BaPtSi3 (I4mm, no. 107) by PBEsol => DOS within ~0.4 eV of EF 0.318 states/eV per atom